{"compound": "BaRb4F5", "space_group": "I4/m, #87", "method": "r2SCAN, from the Fermi surface", "mean plasma frequency [eV]": 1.33}
{"compound": "Au2Y5", "space_group": "C2/c, #15", "method": "r2SCAN, from the Fermi surface", "mean plasma frequency [eV]": 1.46}
{"compound": "MgZrSb", "space_group": "I4/mmm", "method": "r2SCAN, from the Fermi surface", "mean plasma frequency [eV]": 4.39}
{"compound": "LiMg3Ga3", "space_group": "C2/m", "method": "r2SCAN, from the Fermi surface", "mean plasma frequency [eV]": 4.88}
{"compound": "La4Sb3S", "space_group": "P2/c, #13", "method": "r2SCAN+rVV10, from the Fermi surface", "mean plasma frequency [eV]": 3.03}
{"compound": "Cu6Ca2P5", "space_group": "I4/mmm, #139", "method": "r2SCAN, from the Fermi surface", "mean plasma frequency [eV]": 3.04}
{"compound": "SnNi2Mg", "space_group": "Fm-3m, #225", "method": "r2SCAN+rVV10, from the Fermi surface", "mean plasma frequency [eV]": 6.58}
{"compound": "IrNi2", "space_group": "Immm, #71", "method": "r2SCAN, from the Fermi surface", "mean plasma frequency [eV]": 5.46}
{"compound": "Rh2YSi", "space_group": "Fm-3m, #225", "method": "r2SCAN, from the Fermi surface", "mean plasma frequency [eV]": 4.17}
{"compound": "Hg2Ni3S2", "space_group": "R-3m, #166", "method": "r2SCAN, from the Fermi surface", "mean plasma frequency [eV]": 3.57}
{"compound": "ScNi", "space_group": "Pm-3m", "method": "r2SCAN, from the Fermi surface", "mean plasma frequency [eV]": 6.58}
{"compound": "Pd4CaSi3", "space_group": "P21/m, #11", "method": "r2SCAN, from the Fermi surface", "mean plasma frequency [eV]": 3.60}
{"compound": "TaHfN2", "space_group": "Pbcm, #57", "method": "r2SCAN, from the Fermi surface", "mean plasma frequency [eV]": 3.89}
{"compound": "BiBa2", "space_group": "I4/mmm, #139", "method": "r2SCAN+rVV10, from the Fermi surface", "mean plasma frequency [eV]": 1.86}
{"compound": "SrCu2Ga", "space_group": "Fm-3m", "method": "r2SCAN, from the Fermi surface", "mean plasma frequency [eV]": 5.84}
{"compound": "Sn3InY2", "space_group": "Amm2, #38", "method": "r2SCAN, from the Fermi surface", "mean plasma frequency [eV]": 4.58}